Simulation summary

r2SCANh gives TlF (space group P63/mmc) a formation energy from the elements of -1.82 eV/atom. When TlF (Pbcm) is measured, the formation enthalpy is -324.7 kJ/mol, or -1.683 eV/atom (298 K).
r2SCAN+rVV10 predicts that Cs3Pd2Pb10 (space group Amm2) has a formation energy from the elements of -0.20 eV/atom.
r2SCAN gives C5 Ta4 U1 (space group I4/m) a formation energy from the elements of -0.61 eV/atom.
r2SCAN+U predicts that Cd1 Mn4 O5 (space group I-4) has a formation energy from the elements of -1.81 eV/atom.
HSE06 gives BaZnO2 (space group P3221) a formation energy from the elements of -2.11 eV/atom.
PBE predicts that B1 Na3 S3 (space group P321) has a formation energy from the elements of -0.93 eV/atom.
PBE gives BaNb7O9 (space group P4/mmm) a formation energy from the elements of -2.28 eV/atom.
r2SCAN predicts that Cr1 Lu1 O4 (space group I41/a) has a formation energy from the elements of -2.79 eV/atom.
r2SCAN predicts that B3 Li4 N3 Se2 (space group R32) has a formation energy from the elements of -1.35 eV/atom.
r2SCAN predicts that K2UTcO6 (space group P-1) has a formation energy from the elements of -2.41 eV/atom.
r2SCAN+rVV10 predicts that spinel CuZr2S4 has a formation energy from the elements of -1.55 eV/atom.
r2SCAN+U predicts that Ba2 Cr1 F6 (space group P21/c) has a formation energy from the elements of -3.64 eV/atom.
PBE+U predicts that Br6 Co2 Cr1 (space group Pnnm) has a formation energy from the elements of -0.62 eV/atom.
PBE predicts that Br3 Li7 O2 (space group Cmmm) has a formation energy from the elements of -1.65 eV/atom.
r2SCAN predicts that Cd1 Mg2 Sb2 (space group P3m1) has a formation energy from the elements of -0.35 eV/atom.
r2SCAN predicts that P1 Pt1 Tm1 (space group P-6m2) has a formation energy from the elements of -1.50 eV/atom.
r2SCAN+U gives CoMn(SeO3)2 (space group P21/c) a formation energy from the elements of -1.27 eV/atom.
PBE gives F7 K3 Zn2 (space group I4/mmm) a formation energy from the elements of -2.58 eV/atom.
r2SCAN+D4 predicts that Sb2 Te3 (space group P21/m) has a formation energy from the elements of -0.01 eV/atom. In the lab, Sb2 Te3 (rhombohedral, R-3m) shows a formation enthalpy of -56.5 kJ/mol, or -0.117 eV/atom (298 K).
r2SCAN+U predicts that Ca5 Mn4 O10 (space group C2) has a formation energy from the elements of -2.66 eV/atom.
r2SCAN predicts that LiNi2Al (space group I4/mmm) has a formation energy from the elements of -0.36 eV/atom.
r2SCAN+rVV10 gives C1 O2 Zr2 (space group R-3m) a formation energy from the elements of -2.46 eV/atom.
r2SCAN gives Ga1 Ni3 Sc2 Si4 (space group Ibam) a formation energy from the elements of -0.71 eV/atom.
r2SCAN+rVV10 predicts that Cl2 H1 Sc1 (space group P63/mmc) has a formation energy from the elements of -1.90 eV/atom.